Simulation summary

| crystal | symmetry | case | method | remark | density of states within about 0.4 eV of the Fermi level [states/eV per atom] |
|---|---|---|---|---|---|
| rhombohedral BiY6O12 | R-3 | nitrogen dopant on an oxygen site (4-fold site), x_N = 8.33% | r²SCAN | - | 0.012 |
| tetragonal Al2Nb2Ti | P4/mbm | hafnium dopant on a titanium site, 1 out of 6 | HSE06 | - | 0.512 |
| tetragonal Nb5Se4 | I4/m | gallium dopant on a niobium site (7-fold site), 1 out of 15 | LDA | - | 0.543 |
| tetragonal Ta2Se | P4/nmm | antimony dopant on a tantalum site (13-fold site), x_Sb = 12.5% | r²SCAN | doubtful: the average over energy may be far from the value at the Fermi level itself, and can even change the other way | 0.487 |
| tetragonal CuIrSc2 | P4/mmm | neutral scandium-on-iridium antisite defect, 32-site supercell | PBEsol | - | 0.739 |
| inverse perovskite TlCa3N | - | neutral missing nitrogen atom, 40-site supercell | r²SCAN | - | 0.649 |
| orthorhombic Ga3ZnPt4Y2 | C222 | - | AM05 | - | 0.474 |
| BaLaPd2P2 | C2/m | - | MS-B86bl | - | 0.284 |